Simulation summary

At the PBEsol on HSE06 geometries level, Cl$_{O}$–Nb$_{Zr}$ in monoclinic ZrO$_2$ (charge +1, spin 1/2, on the O site with 3 Zr at a mean 2.09 Å, about C1 symmetry, nucleus: O with 2 Zr at 2.08 to 2.10 Å and 1 Nb at 2.11 Å, 2.11 Å from the atom with the most spin) shows a ¹⁷O A$_{iso}$ of 2.82 MHz, a ¹⁷O dipolar hyperfine coupling T (A∥ = a$_{iso}$ + 2T) of -4.51 MHz, a ¹⁷O quadrupolar coupling constant C$_Q$ of -2.28 MHz and a spin density integrated over the atom's Voronoi cell of 0.046 electrons.

According to DD-PBE0 on HSE06 geometries, Na$_{Al}$ in α-Al$_2$O$_3$ (charge +1, spin 3/2, about C3 symmetry, nucleus: O with 4 Al at 1.84 to 2.04 Å, 2.77 Å from the atom with the most spin, mean of 3 alike) (remark: the ground state is unsure) has a ¹⁷O A$_{iso}$ of -1.15 MHz, a ¹⁷O dipolar hyperfine coupling T (A∥ = a$_{iso}$ + 2T) of -1.09 MHz, a ¹⁷O quadrupolar coupling constant C$_Q$ of 1.62 MHz and a spin density integrated over the atom's Voronoi cell of 0.018 electrons.

According to r2SCAN on HSE06 geometries, Zr$_{Hf}$–V$_{O}$ in monoclinic HfO$_2$ [P2$_1$/c, #14] (charge +1, spin 1/2, on the O site with 3 Hf at a mean 2.08 Å, about C1 symmetry, nucleus: O with 3 Hf at 2.06 to 2.10 Å, 3.62 Å from the atom with the most spin) (remark: in a test radical the isotropic part was over 25% off the all-electron value) has a ¹⁷O A$_{iso}$ of -11.9 MHz and a ¹⁷O dipolar hyperfine coupling T (A∥ = a$_{iso}$ + 2T) of -3.32 MHz.